SevenNet-l3i5 (machine-learned potential) predicts that neutral V_O (next to 2 Ta) in trigonal K₃O₉PbTa₂ in P3̄m1, no. 164 (vs. pure elements, 30 atoms/cell) has a defect formation enthalpy ΔH_f of 0.67 eV. DFT-HSE06 gives neutral V_Al (9-fold site) in tetragonal Al₅Co in I4/mcm, no. 140 (aluminum-rich, 24 atoms/cell) (remark: doubtful: it includes the strain energy of another functional's geometry) a defect formation enthalpy ΔH_f of 1.17 eV. DFT-HSE06 predicts that neutral V_Mg (next to 2 Cu and 10 Mg) in hexagonal CuMg₁₄Nb in P6̄m2, no. 187 (vs. pure elements, 48 atoms/cell) (remark: doubtful: it includes the strain energy of another functional's geometry) has a defect formation enthalpy ΔH_f of 0.70 eV. DFT-r2SCAN predicts that neutral V_La in rhombohedral IrLa₆O₁₂ in R3̄, no. 148 (vs. pure elements, 38 atoms/cell) has a defect formation enthalpy ΔH_f of 13.07 eV. DFT-HSE06 gives neutral Seᵢ in monoclinic Sc₆SeTe₂ in C2/m, no. 12 (vs. pure elements, 27 atoms/cell) (remark: doubtful: it includes the strain energy of another functional's geometry) a defect formation enthalpy ΔH_f of -1.33 eV. PET-OMat-S+D3(BJ) (machine-learned potential) predicts that neutral Se_S in orthorhombic ordered HgS₀.₂₅Se₀.₇₅ in Pmm2, no. 25 (vs. pure elements, 32 atoms/cell) has a defect formation enthalpy ΔH_f of 0.07 eV. DFT-PBEsol gives a neutral In vacancy in AuInSb in P3m1 (27-atom cell, from the pure elements) a defect formation enthalpy ΔH_f of 0.82 eV. WC gives neutral Al_P in B8 AlP (phosphorus-rich, 72 atoms/cell) (remark: doubtful: it includes the strain energy of another functional's geometry) a defect formation enthalpy ΔH_f of 2.98 eV. DFT (LDA) predicts that a neutral Hf interstitial in In2HfSe3 in P21/m (48-atom cell, from the pure elements) (remark: doubtful: it includes the strain energy of another functional's geometry) has a defect formation enthalpy ΔH_f of 0.66 eV. r2SCAN+rVV10 predicts that a neutral S-on-Sn antisite in Cd2SnS2Se in P3m1 (24-atom cell, from the pure elements) has a defect formation enthalpy ΔH_f of 1.79 eV. PET-MAD-S 1.6 (machine-learned potential) predicts that a neutral Mo vacancy in A15 Mo3Ge in Pm-3n (32-atom cell, Ge-rich) (remark: doubtful: the cell isn't fully relaxed) has a defect formation enthalpy ΔH_f of 1.47 eV. PET-MAD-S 1.6 (machine-learned potential) predicts that neutral S_Zn (site 2 of 6) in monoclinic ordered ZnS₀.₅Te₀.₅ in Cm, no. 8 (vs. pure elements, 36 atoms/cell) has a defect formation enthalpy ΔH_f of 2.99 eV. AM05 predicts that neutral Sb_Na in tetragonal CsNa₂SbSe₄ in I4̄2m, no. 121 (vs. pure elements, 32 atoms/cell) (remark: doubtful: it includes the strain energy of another functional's geometry) has a defect formation enthalpy ΔH_f of 2.96 eV. r2SCAN+D3(BJ) gives neutral Liᵢ in triclinic Al₂As₆Ga₃In in P1, no. 1 (vs. pure elements, 36 atoms/cell) a defect formation enthalpy ΔH_f of 0.43 eV. DFT-HSE06 predicts that neutral V_C in hexagonal C₂SeSnTi₄ in P6̄m2, no. 187 (vs. pure elements, 32 atoms/cell) (remark: doubtful: it includes the strain energy of another functional's geometry) has a defect formation enthalpy ΔH_f of 3.33 eV. DFT-HSE06 predicts that neutral Krᵢ in triclinic Se₅TeY₅ in P1̄, no. 2 (vs. pure elements, 33 atoms/cell) (remark: doubtful: it includes the strain energy of another functional's geometry) has a defect formation enthalpy ΔH_f of 2.38 eV. DFT-PBEsol gives a neutral Ru vacancy (site 3 of 7) in Ti3Ta2Nb2Ru7 in Pm (28-atom cell, from the pure elements) a defect formation enthalpy ΔH_f of 2.33 eV. DFT-PBEsol gives neutral Ni_Yb in MgCu2-type Ni₂Yb (ytterbium-rich, 24 atoms/cell) (remark: doubtful) a defect formation enthalpy ΔH_f of 2.09 eV. DFT-PBEsol gives neutral Oᵢ in hexagonal As₂Ba₃Ca₃P₄ in P6̄2m, no. 189 (vs. pure elements, 36 atoms/cell) a defect formation enthalpy ΔH_f of -3.40 eV. DFT-PBEsol gives neutral V_Si in tetragonal Fe₂Si₂Th in I4/mmm, no. 139 (vs. pure elements, 25 atoms/cell) a defect formation enthalpy ΔH_f of 4.41 eV. DFT-HSE06 gives neutral N_C in monoclinic CHf₄N₃ in C2/m, no. 12 (vs. pure elements, 48 atoms/cell) (remark: doubtful: it includes the strain energy of another functional's geometry) a defect formation enthalpy ΔH_f of -1.32 eV. MS0 predicts that a neutral Te vacancy (site 1 of 4) in TiMo2Se2Te4 in P3m1 (36-atom cell, from the pure elements) (remark: doubtful: it includes the strain energy of another functional's geometry) has a defect formation enthalpy ΔH_f of 2.74 eV. SCAN+rVV10 predicts that neutral V_Ta in tetragonal Ru₄TaTi₃ in P4/mmm, no. 123 (vs. pure elements, 32 atoms/cell) (remark: doubtful: it includes the strain energy of another functional's geometry) has a defect formation enthalpy ΔH_f of 2.20 eV. DFT-r2SCAN predicts that neutral Nᵢ in hexagonal GaMg₁₄Sn in P6̄m2, no. 187 (vs. pure elements, 32 atoms/cell) has a defect formation enthalpy ΔH_f of -1.66 eV.